## SrCaSc<sub>4</sub>O<sub>8</sub> in F-43m
BLYP results
remark: doubtful: it includes the strain energy of another functional's geometry
heat of formation: -3.54 eV per atom

## Pt<sub>8</sub>Pd<sub>2</sub>ZnHg in I4/mmm
DFT (r2SCAN) results
heat of formation: -0.09 eV per atom

## Al<sub>2</sub>TeS<sub>4</sub> in C2/m
PET-MAD-S 1.6+D3(BJ) (machine-learned potential) results
softest optical mode frequency at q = 0 (negative if unstable): 52.18 cm^-1

## InGaPAs in P3m1
r2SCAN+D3(BJ) results
theoretical electronic band gap: 0.42 eV